1. magnesium on the Co sublattice at the Σ11 (113)[1-10] symmetric tilt grain boundary in fluorite CoSi2, solute coverage 2.13 atoms/nm²: DFT-r2SCAN minimum Mg–Co separation 2.60 Å, minimum Mg–Si separation 2.60 Å, grain boundary expansion relative to the clean boundary, measured along the boundary normal -0.05 Å
2. the gas-phase dissociative electron attachment e⁻ + GeMe2(NMe2) → GeMe2⁻ + NMe2: B2GP-PLYP-D3(BJ)//ωB97X-D3(BJ) (remark: not checked against measurements) thermodynamic threshold (T = 0 K) 1.59 eV
3. W_5 on clean TaC(100), unreacted adsorbed state: RPBE (remark: the same calculation in r2SCAN+rVV10 missed its lab check) energy of the heaped or upright form less the flat-lying form -0.72 eV
4. gaseous B(SH)3, name: tris(sulfanyl)borane: PBE0-D3(BJ)//ωB97X-D3(BJ) (remark: not checked against measurements; the ion is at best metastable) AEA 0.01 eV, vertical electron detachment energy of the anion 1.04 eV
5. low-k organosilicate glass (SiCOH) with a 2:3 CH3:Si ratio (Si27C18O45H54 supercell), reaction Si-CH3 + NH3 → Si-NH2 + CH4 of one molecule with one Si-CH3 bond, representative scissile bond of 1.83 Å, attacked Si center bearing 3 O and 1 C, departing C bearing 3 H and 1 Si, angled 108°, 111° and 113° from that bond: PBE0-D3(BJ) on r²SCAN+rVV10 geometries (remark: the same calculation in r2SCAN+rVV10 missed its lab check on reaction energies; the glass is a bond-switching model) reaction energy E_rxn (w.r.t. the isolated molecule and bare glass, by-product outgassed, negative if downhill) -0.73 eV
6. am-InGaZnO4 with a surface OH concentration of 6.9 per nm², N atom (bonded to 2 C and Hf; one of 2 alike) of intact adsorbed HfCp(NMe2)3, adsorption density 0.86 nm⁻²: r²SCAN on r²SCAN+rVV10 geometries (remark: one small patch, and a learned potential made the glass; the surface is metastable, as it has a lower form) Q_Bader of N (ground state) -1.27 e, Bader charge on N in the core-hole state, including the charge of the hole -1.19 e, increase in the adsorbate's Bader electron population with the core hole (an overestimate of the charge transfer) 0.15, spread of the N 1s initial-state shifts across like atoms (highest minus lowest) 0.14 eV
7. hydroxyl-covered (0001) face of alpha-Al2O3 with 15.3 bridged OH groups/nm², band of the bend of OH bonded to two Al and Mo (the 2nd highest in wavenumber of 4 such; one mode per cell) at the reacting site after the step O-H* + MoOCl4 → O-MoOCl3* + HCl, 1.4 nm² surface cell: DFT-PBEsol (remark: not checked against measurements; the product may have lower forms) IR intensity per cell with the field normal to the surface 51 km/mol
8. amorphous In-Ga-Zn oxide (In:Ga:Zn = 4:2:3), O atom (bonded to 1 In and 3 Zn at 1.99 to 2.04 Å), defect-free, quenched sample 4: r²SCAN with semicore states (remark: such values missed their lab check; a learned potential made the glass) ¹⁷O quadrupolar coupling constant C_Q -3.77 MHz
9. gas-phase dissociation ReO(OMe) → ReO + OCH3: B2GP-PLYP-D3(BJ)//ωB97X-D3(BJ) (remark: not checked against measurements; a ground state's spin is unsure; lacks the spin-orbit correction) bond strength (BDE, 0 K) 4.80 eV
10. (0001) surface of β-Si3N4 with NH2 and NH coverages of 6.0 and 6.0 nm⁻², intact adsorbed GaEt3, adsorption density 0.67 nm⁻²: r²SCAN on r²SCAN+rVV10 geometries adsorbate-induced vacuum level shift relative to the adsorbate-free surface 0.88 eV
11. Be-doped polar orthorhombic HfO2 (Pca2₁) with Be on 3.12% of cation sites and charge-compensating vacancies on 1.56% of O sites, zero stress, single Hf31BeO63 SQS, single domain, axis 1 ∥ long axis, axis 3 ∥ P (fluorite reference): DFT-PBEsol (remark: not checked against measurements) elastic stiffness coefficient c44 (Voigt notation) 86 GPa, elastic stiffness coefficient c55 (Voigt notation) 82 GPa, elastic stiffness coefficient c66 (Voigt notation) 121 GPa
12. bare RuAl(110), surface Ru atom (bonded to H, 6 Al and 4 Ru, and to C of the adsorbate; 0.1 Å above the adsorbate-free surface's top heavy atom; one of 2 alike) beside intact adsorbed Sn(NMe2)4, coverage 1.00 per nm²: r²SCAN ΔSCF on r²SCAN+rVV10 geometries (remark: its lab check passed, but had no case like this; partly dissociated, with a bond stretched by over 18%; its calibration, in a metal, may not carry over; at best metastable, as a reacted form is lower) Ru 3d5/2 binding energy (referenced to the Fermi level, calibrated to one measured line) 278.71 eV
13. SiO2 (amorphous, dried, strained and exposed Si, free OH: 1.4/nm²), C atom (in C3H9Si; bonded to 3 H and Si; one of 3 alike) of reacted SiHMe3 (split into C3H9Si (on O) and H (on Si)), adsorption density 0.69 nm⁻²: r²SCAN ΔSCF on r²SCAN+rVV10 geometries (remark: its lab check passed, but had no case like this; one small patch, and a learned potential made the glass; the surface is metastable, as it has a lower form; other products may be lower) C 1s binding energy (referenced to the vacuum level of the adsorbate-free surface, calibrated to one measured line) 289.64 eV
14. isolated Cr⁰–Ni⁰ atom pair, lowest state found, referenced to the free atoms: scalar-relativistic r²SCAN (remark: not checked against measurements) potential energy of interaction with the atoms 2 Å apart -0.966 eV
15. isolated O⁰–K⁰ atom pair, head-on impact, CM-frame energies, lowest electronic state obtained: scalar-relativistic PBE0 (remark: not checked against measurements) classical turning point at 1000 eV 0.3495 Å, classical turning point at 3000 eV 0.2139 Å
16. gaseous GeH(OH)3⁻, doublet, anion of: trihydroxygermane: ωB97X-D3(BJ) (remark: the ion is at best metastable) zero-point energy correction 1.286 eV, harmonic wavenumber of the lowest-frequency vibration 178 cm⁻¹, highest harmonic vibrational frequency 3881 cm⁻¹
17. gas-phase reaction Ru(CO)4(PEt3) → Ru(CO)4 + PEt3: PBE0-D3(BJ) interatomic distance from ruthenium to the phosphorus atom of the leaving ligand in the reactant 2.367 Å, Σ(Wiberg-Mayer bond orders) to the leaving ligand 0.51, relaxed force constant of the bond that breaks 169 N/m, net Bader charge on the leaving group in the reactant 0.34 e, vertical bond dissociation energy, electronic energy only 302 kJ/mol
18. Ni3Al (Pm-3m), B migration by the interstitial mechanism: r²SCAN+rVV10 + harmonic transition-state theory on rescaled r²SCAN geometries and vibrations (remark: not checked against measurements; run without spin, though r2SCAN would give the crystal moments) log10 of the diffusion coefficient in m²/s at 100 °C -39.5, log10 of the diffusion coefficient in m²/s at 400 °C -24.3, log10 of the diffusion coefficient in m²/s at 800 °C -17.2, apparent activation energy of the diffusion coefficient at 400 °C 2.53 eV, log₁₀[D₀/(m² s⁻¹)] at 400 °C -5.3
19. aqueous exchange reaction with reactants CH3COOH + Hf(OH)3(OHf(OH)3) and products Hf(OH)3(OC(O)(CH3)) + Hf(OH)4, solutes in molecular (undissociated) form, 1 M in pure water, implicit solvation only: ωB97M-V/SMD//B3LYP-D4 (remark: checked against only a few measurements) ΔG_rxn at 25 °C 5.4 kJ/mol, electronic energy change of the reaction 21.9 kJ/mol
20. W (Im-3m), Ni on W's site: RPBE (remark: the same calculation in PBEsol missed its lab check) relaxation volume -3.7 Å³, dE_f/dε for biaxial strain in the (110) plane, tension positive 81 meV/%, strain coefficient of the formation energy for uniaxial stress along [100], tension positive 31 meV/%
21. Se-doped Cu Σ5 (310)[001] symmetric tilt grain boundary (fcc), one impurity atom per 0.81 nm²: DFT-PBEsol (remark: only its sign in r2SCAN was checked against measurements) Rice-Wang strengthening energy per solute atom (positive = strengthening, negative = embrittling), solute in its most stable site on either fracture surface -1.82 eV
22. gas-phase dissociation CdMe2⁺ → CdMe + CH3⁺: ωB97M-V//ωB97X-D3(BJ) (remark: not checked against measurements) E_diss at 0 K 3.85 eV
23. pristine TiN(100) against an amorphous SiO2 surface carrying 4.1 OH groups per nm², initial uptake of RuO4 after the inhibitor pyrrole (100 Pa; a layer with a one-molecule gap in each cell wherever it stays), P_prec = 10 Pa: transition-state theory on rev-vdW-DF2//r²SCAN+rVV10 (no better than guessing on published processes) (remark: this method missed its lab check on sticking probabilities; first steps on ideal surfaces, not a film's selectivity; one patch of a glass that a learned potential made; the limits are for a further step that takes 1 s or no time; the slab has a lower form; this approach missed its lab check on selectivity; uptake on SiO2 is rough; uptake on TiN(100) may be too high) lower bound on log10 of the TiN(100):SiO2 uptake-rate ratio at 150 °C 12.2, lower bound on log10 of the TiN(100):SiO2 uptake-rate ratio at 250 °C 10.7, lower bound on log10 of the TiN(100):SiO2 uptake-rate ratio at 350 °C 9.6, upper limit of the base-10 logarithm of the uptake rate on TiN(100) relative to SiO2 at 150 °C 24.7, upper limit of the base-10 logarithm of the uptake rate on TiN(100) relative to SiO2 at 250 °C 23.1, upper limit of the base-10 logarithm of the uptake rate on TiN(100) relative to SiO2 at 350 °C 21.9
24. O-transfer channel of the gas-phase Co(CO)3 + N2O reaction leading to CoO(CO)3 + N2: r²SCAN-D4//ωB97X-D3(BJ) (remark: the same calculation in ωB97M-V missed its lab check on transition metals' reaction enthalpies) enthalpy of reaction at 298 K -83.8 kJ/mol